Simulation summary

crystal & symmetry & system & theory & remark & result \\
\hline
InP (F-43m) with Cd on 3.12% of the In sites (6.1×10²⁰ cm⁻³) & - & periodic array of neutral dopants, at the undoped r2SCAN+rVV10 lattice, no spin-orbit coupling & DFT (r2SCAN) & the same calculation in HSE06 missed its lab check & calculated doping-induced band gap change between the host-like band edges -0.018 eV \\
a-InGaZnO (In:Ga:Zn = 1:2:1) & - & O atom (bonded to 1 In, 1 Ga and 2 Zn; 3.39 Å from the defect) at an O vacancy holding two H (charge 0; as two H on metals; the missing O was bonded to 1 In, 2 Ga and 1 Zn; nearest metals Zn at 1.9 Å, Ga at 2.0 Å, In at 2.2 Å, Ga at 3.0 Å and Ga at 3.2 Å) & HSE06 on r2SCAN geometries & such values missed their lab check; a learned potential made the glass; includes a lasting rearrangement of the glass & ¹⁷O quadrupole coupling constant (C_Q) 3.68 MHz \\
AlNi & Pm-3m, no. 221 & Hf substituting for Ni at the (110) antiphase boundary, R = 1/2[1-11], after in-plane sliding away from the ideal structure & RPBE on r2SCAN geometries & not checked against measurements & segregation energy at the site closest to the fault plane (negative = bound) -0.696 eV \\
the gas-phase ion-pair formation e⁻ + Ru(allyl)Cl(CO)2 → Ru(allyl)Cl(CO)⁻ + CO⁺ + e⁻ & - & - & B2GP-PLYP-D3(BJ)//ωB97X-D3(BJ) & not checked against measurements & thermochemical threshold at 0 K 13.65 eV \\